SrTa₄S₈ (strontium tantalum sulfide) (space group P1̄, No. 2) / r²SCAN+rVV10 / elastic constant (C45): 0.0 GPa / elastic constant (C46): -1.5 GPa / elastic constant (C56): 0.0 GPa
Rb₂Sb₂Se₃S (space group P1, No. 1) / r²SCAN+rVV10 / elastic constant (C11): 29.0 GPa / elastic constant (C12): 7.0 GPa / elastic constant (C13): 8.4 GPa / elastic constant (C22): 29.6 GPa / elastic constant (C23): 9.6 GPa / elastic constant (C33): 54.2 GPa
Ti₈MnAl₂ intermetallic (space group Immm, No. 71) / r2SCAN / elastic constant (C11): 228 GPa / elastic constant (C12): 57.8 GPa / elastic constant (C13): 63.5 GPa / elastic constant (C22): 198 GPa / elastic constant (C23): 67.0 GPa / elastic constant (C33): 201 GPa
CoRhS₄ (cobalt rhodium sulfide) (space group P2₁/c, No. 14) / r2SCAN / elastic constant (C46): -0.2 GPa
Ca₂MgRh₄Ge₃ (calcium magnesium rhodium germanide) (space group P4̄m2, No. 115) / r2SCAN / elastic constant (C11): 167 GPa / elastic constant (C12): 81.6 GPa / elastic constant (C13): 101 GPa / elastic constant (C33): 161 GPa / elastic constant (C44): 38.7 GPa / elastic constant (C66): 60.3 GPa
PtS₂Cl₂ (space group C2/m, No. 12) / r²SCAN+rVV10 / elastic constant (C11): 34.6 GPa / elastic constant (C12): 9.1 GPa / elastic constant (C13): 16.0 GPa / elastic constant (C22): 139 GPa / elastic constant (C23): 58.1 GPa / elastic constant (C33): 117 GPa
Sc₄PdCu₂Ga intermetallic (space group R3̄m, No. 166) / r2SCAN / elastic constant (C11): 162 GPa / elastic constant (C12): 74.7 GPa / elastic constant (C13): 60.2 GPa / elastic constant (C33): 178 GPa / elastic constant (C44): 41.7 GPa / elastic constant (C14): -14.3 GPa
BaCr₆S₈ (barium chromium sulfide) (space group R3̄, No. 148) / r2SCAN / elastic constant (C15): -2.3 GPa
V₃Mn₂Al₂ intermetallic (space group R3̄m, No. 166) / r2SCAN / elastic constant (C11): 258 GPa / elastic constant (C12): 50.1 GPa / elastic constant (C13): 37.0 GPa / elastic constant (C33): 273 GPa / elastic constant (C44): 84.7 GPa / elastic constant (C14): 24.0 GPa
La₂Ni₂Zn intermetallic (space group Cmmm, No. 65) / r2SCAN / elastic constant (C44): 23.0 GPa / elastic constant (C55): 24.1 GPa / elastic constant (C66): 24.6 GPa
MnV₃Sb₂(PO₄)₆ (space group P1, No. 1) / r²SCAN+U / elastic constant (C44): 27.7 GPa / elastic constant (C55): 27.1 GPa / elastic constant (C66): 46.0 GPa / elastic constant (C14): 1.2 GPa / elastic constant (C15): 4.3 GPa / elastic constant (C16): -2.0 GPa
BaCuN (space group C2/c) / r2SCAN / elastic constant (C11): 84.5 GPa / elastic constant (C12): 42.0 GPa / elastic constant (C13): 40.6 GPa / elastic constant (C22): 84.8 GPa / elastic constant (C23): 49.2 GPa / elastic constant (C33): 89.9 GPa
ScMg₅Ga₆ intermetallic (space group Immm, No. 71) / r2SCAN / elastic constant (C44): 32.1 GPa / elastic constant (C55): 37.3 GPa / elastic constant (C66): 30.3 GPa
CuMoO₃F₂ (space group P2₁/m, No. 11) / r2SCAN / elastic constant (C44): 80.4 GPa / elastic constant (C55): 42.6 GPa / elastic constant (C66): 40.5 GPa / elastic constant (C15): -13.0 GPa / elastic constant (C25): -1.8 GPa / elastic constant (C35): -36.5 GPa
Sr₂PtO₄ (strontium platinum oxide) (space group I4₁/acd, No. 142) / r2SCAN / elastic constant (C11): 198 GPa / elastic constant (C12): 127 GPa / elastic constant (C13): 79.3 GPa / elastic constant (C33): 253 GPa / elastic constant (C44): 5.8 GPa / elastic constant (C66): 96.0 GPa
MgZn₂O₃ (magnesium zinc oxide) (space group Cc, No. 9) / r2SCAN / elastic constant (C46): -24.7 GPa